Crystal & Space group & Functional & Remark & Calculated E$_{gap}$ [eV] & lab value \\
\hline
C18H22N2O6 & C2 & HSE06 & - & 2.41 & - \\
Ca$_2$LaGeS$_4$Cl$_3$ & Cmc2$_1$ & r²SCAN & - & 2.86 & - \\
SrCa2H6 & Immm & HSE06 & - & 1.32 & - \\
Cs$_2$Cu$_3$IrF$_{12}$ & R$\bar{3}$m & HSE06 & - & 2.12 & - \\
clathrate-I silicon & - & r²SCAN & - & 1.42 & Si (diamond, Fd-3m): band gap 1.14 eV (298 K) \\
Bi$_2$ZnCoO$_6$ & R3 & HSE06 & - & 0.91 & - \\
EuBr$_3$·6H$_2$O & P2/c & HSE06 & - & 2.18 & - \\
C$_{12}$H$_8$Br$_2$MnN$_4$ & Pnnm & HSE06 & - & 2.77 & - \\
Nb2OsPtSn2 & I-42d & HSE06 & - & 1.04 & - \\
MnCr(PO$_4$)$_2$ & P1 & HSE06 & - & 2.77 & - \\
Mn$_2$ZrSe$_4$ & P4$_1$22 & HSE06 & - & 0.91 & - \\
CaAg$_2$F$_8$ & P4/mcc & HSE06 & - & 3.42 & - \\
BiGaGeO$_5$ & C2/c & HSE06 & - & 3.82 & - \\
Na2LiVO4 & Pmn21 & HSE06 & - & 5.66 & - \\
La$_3$ScIn$_{12}$ & P4/mmm & r²SCAN & - & 0.00 & - \\
Cs$_2$MnI$_4$ & P2$_1$/m & HSE06 & - & 4.41 & - \\
Tl$_3$YCl$_6$ & C2 & HSE06 & - & 4.63 & - \\
Cs$_2$Nd$_2$PaSe$_6$ & C2/m & r²SCAN+rVV10 & 4f levels left out & 0.68 & - \\
inverse spinel magnesium indium oxide & P4$_1$22 & HSE06 & - & 3.05 & - \\
Li$_4$GaCr$_3$O$_8$ & P2/m & r²SCAN+U & - & 3.61 & - \\
GdBiCu$_2$O$_2$S$_2$ & P4mm & HSE06 & - & 1.74 & - \\
Mg2CrSbO6 & P21/m & HSE06 & - & 3.63 & - \\
Cd(NO$_3$)(OH) & P2$_1$/c & r²SCAN & - & 3.81 & - \\
YSc2MgPt4 & R-3m & r²SCAN & - & 0.00 & - \\